Compound  Case  Theory  Remark  Result
fcc Cu Σ11 (332)[11̄0] symmetric tilt grain boundary containing Ti solute  most stable site, solute coverage of 1 atom per 1.20 nm²  r²SCAN  -  distance from the Ti solute to the nearest Cu atom 2.54 Å; Bader charge of the Ti solute 1.41 e; local magnetic moment of the Ti solute from Hirshfeld analysis 0.00 Bohr magnetons; volume of the Voronoi polyhedron around the Ti solute 13.6 Å^3
titanium at the commensurate interface between Cu(111) and the Ta-terminated (0001) surface of trigonal Ta₂N  most stable site, solute coverage 1 atom per 0.72 nm², 13:9 coincidence cell, 13.9° rotation, Ta₂N strained -1.2% and -1.2%  r²SCAN  an idealized interface, with no sites tried inside the Ta2N  distance from the Ti solute to the nearest Cu atom 2.49 Å; distance from the Ti solute to the nearest Ta atom 2.66 Å; Bader charge of the Ti solute 1.26 e; local magnetic moment of the Ti solute from Hirshfeld analysis 0.00 Bohr magnetons; volume of the Voronoi polyhedron around the Ti solute 13.3 Å^3